Computed values

ordered ZnSiAs0.5P1.5 (C2), substitutional Al on the Zn site (AlZn) by r²SCAN with HSE06 band edges -> (+1/0) charge transition level above the VBM 1.86 eV, (+1/0) charge transition level below the CBM 0.04 eV
BaMg2F6(100) surface (P4/mmm), terminated by Mg2F4 over BaF2, from the bulk band edges by r2SCAN -> ionisation energy 8.37 eV
Y3BiO3(100) surface (C2/m), terminated by O over YBi, from the bulk band edges by HSE06 -> E_vac − E_CBM 1.97 eV
yttrium oxide (Ia-3), v_O-mediated F_O diffusion, bixbyite, +1 charge state by r2SCAN -> barrier to long-range migration in three dimensions 2.02 eV, highest transition state energy for dopant hopping 1.58 eV